Sr2CrWO6 (space group I4/mmm) was studied in r2SCAN+U, where its maximum magnetic moment on an individual atom equals 2.32 μB, its magnetization equals 0.00 T and its magnetic energy difference ΔE = E_other − E_FM (lowest-energy other order) equals -94 meV per magnetic atom. Within r²SCAN, H_{i} in HfZr2TaC2N2 (space group No. 65) (remark: in a cell of 16 atoms) is found to have a binding energy of an extra hydrogen atom to the host lattice of -1.68 eV and a change in cell volume induced by one extra hydrogen atom of 3.0 Å^3.